Computed values

HSE06 hybrid DFT gives a neutral tellurium-on-sulfur antisite defect in Mo₂SSeTe₂ [P3m1] (24-atom supercell) a calculated largest energy gap near the Fermi level of 0.852 eV and a calculated occupied-unoccupied gap of 0.852 eV.